Computed values

formula & theory & remark & decadic logarithm of the forward rate coefficient in s⁻¹ at 200 °C & decadic logarithm of the forward rate coefficient in s⁻¹ at 300 °C & decadic logarithm of the forward rate coefficient in s⁻¹ at 400 °C & log₁₀(k_−1/s⁻¹), reverse step, per site with θ = 1 for each reacting adsorbate, T = 300 °C \\
\hline
fragmentation of adsorbed SiBr$_2$N(CH$_3$)$_2$ into N(CH$_3$)$_2$ and SiBr$_2$ adspecies on Si-terminated Mo$_3$Si(110) & harmonic transition-state theory on optB88-vdW//rev-vdW-DF2 & the same calculation in rev-vdW-DF2 missed its lab check on barriers & 7.5 & 8.6 & 9.3 & 10.4 \\
Al(CH$_3$)* → Al* + CH$_3$* on Co(0001) & harmonic transition-state theory on rev-vdW-DF2 & this method missed its lab check on barriers & -0.6 & 1.5 & 3.0 & 7.1 \\